Compound & Space group & System & Theory & Result \\
\hline
Cd$_2$HgZnTe$_4$ & P3m1 & applied [0001]–[11$\bar{2}$0] shear of +2.25% & hybrid DFT (HSE06) & mean distance to the nearest neighbour 2.772 Å; shortest distance from Cd to its first shell of neighbours 2.816 Å; longest distance from Cd to its first shell of neighbours 2.845 Å \\
MgScTiCSn & Pmmm & +2.25% uniaxial strain along [010], other dimensions held & DFT (r2SCAN) & mean distance to the nearest neighbour 2.370 Å; shortest distance from Ti to its first shell of neighbours 2.139 Å; longest distance from Ti to its first shell of neighbours 2.139 Å \\